Calculated properties

formula & space group & functional & ρ_calc [g/cm^3] & average nearest-neighbor distance [angstrom] & unit-cell parameter a [angstrom] & c-axis length [angstrom] & mean distance d_avg of the 6 nearest atoms from the Mo site [angstrom] \\
\hline
Ta4MoC5 & R-3m & PBEsol & 13.52 & 2.207 & 3.130 & 38.23 & 2.194 \\